First-principles data

When an extra Co atom in amorphous Ta3N5 (mean over cells' lowest sites) is calculated with HSE06 on r2SCAN geometries (remark: not checked against measurements; a learned potential made the glass), the triple donor level (3+/2+) above E_v is 0.57 eV and the double donor level (2+/+) above E_v is 1.90 eV.
When the band of the O-H stretch of hydrogen-bonded OH bonded to two Al (the lower in wavenumber of 2 such; 2 modes per cell) at the reacting site before the step O-SiMe3* + TiCl4 → O-TiCl3* + SiMe3Cl (earlier: SiMe3(NMe2) binds at O-H and loses NMe2 as HNMe2) on hydroxyl-covered (0001) face of alpha-Al2O3 with 15.3 bridged OH groups/nm² (1.4 nm² cell) is calculated with GGA-PBEsol (remark: not checked against measurements; rough, from few k-points), the absolute IR intensity A per cell (E ∥ surface, both directions summed) is 1400 km/mol.
We ran ωB97X-D3(BJ) on the transition state of the gas-phase protolysis AlH(CH3)2 + CH3C(O)OH → AlH(CH3C(O)O)(CH3) + CH4 (singlet path) and found that its r(Al–C) for the bond being broken is 2.10 angstrom, its Mayer bond order of the breaking Al–C bond is 0.68, its r(H–O) for the bond being broken is 1.19 angstrom, its Mayer bond order of the breaking H–O bond is 0.52, its incipient Al–O bond distance is 1.88 angstrom and its Mayer bond order of the forming Al-O bond is 0.64.
When intermetallic WPt2 [Immm] is calculated with LAK (remark: not checked against measurements), the ballistic-limit conductance per cross-sectional area, current crossing the (001) plane is 0.489 ×10¹⁵ S/m², the ballistic-limit conductance per cross-sectional area, current crossing the (100) plane is 1.19 ×10¹⁵ S/m², the ballistic-limit conductance per cross-sectional area, current crossing the (010) plane is 0.729 ×10¹⁵ S/m², the ballistic-limit conductance per cross-sectional area, current crossing the (110) plane is 1.04 ×10¹⁵ S/m², the ballistic-limit conductance per cross-sectional area, current crossing the (101) plane is 1.14 ×10¹⁵ S/m² and the ballistic-limit conductance per cross-sectional area, current crossing the (011) plane is 0.689 ×10¹⁵ S/m².
We ran transition-state theory with Eckart tunneling on PW6B95-D3(BJ)//ωB97X-D3(BJ) on the gas-phase oxidative addition WCp2 + PH3 → WH(PH2)Cp2 (remark: the same calculation in ωB97M-V missed its lab check on rates; needs a change of spin, so may be far slower; may be far slower at low pressure; a path in another spin may be far faster; strong spin-orbit coupling is left out) and found that its base-10 logarithm of the bimolecular rate constant in cm³ molecule⁻¹ s⁻¹ for the triplet path at 100 °C in the high-pressure limit is -26.0, its base-10 logarithm of the bimolecular rate constant in cm³ molecule⁻¹ s⁻¹ for the triplet path at 200 °C in the high-pressure limit is -23.2, its base-10 logarithm of the bimolecular rate constant in cm³ molecule⁻¹ s⁻¹ for the triplet path at 300 °C in the high-pressure limit is -21.3 and its base-10 logarithm of the bimolecular rate constant in cm³ molecule⁻¹ s⁻¹ for the triplet path at 400 °C in the high-pressure limit is -19.9.
When an unsupported 1.22-nm-thick nanosheet with (112) faces, made of platinum silicide (Pt2Si) [I4/mmm] (6 atomic layers) is calculated with RPBE on rescaled r2SCAN geometries (remark: this method missed its lab check on elements' work functions), the WF is 5.07 eV.
When the intermediate in the aqueous cleavage of the Si-N bond of Si(NHSiH3)2(NH2)-NH2 (a cluster model of silicon nitride) by H2F3⁻ (3 further explicit waters, etchant at 1 mol/L, associative path; at this point: adduct) is calculated with ωB97M-V/SMD//B3LYP-D4, the Si-N Wiberg bond order (bond to the leaving group) is 0.43, the IAO charge on the central Si atom is 1.75 e, the IAO charge on the leaving N is -0.77 e and the Wiberg bond index of the newly formed Si–F bond is 0.45.
When Mg_4 on Ru(0001) with 1 ML of H in fcc hollows (lowest flat-lying form) is calculated with r2SCAN+rVV10, the shortest Mg-Mg internuclear distance in the cluster is 2.97 angstrom, the d_min to surface H is 1.96 angstrom, the net spin magnetisation of the cluster by Hirshfeld partitioning is 0.3 μB and the cluster/support interaction energy with the isolated cluster kept at its adsorbed geometry (positive for attraction) is 6.44 eV.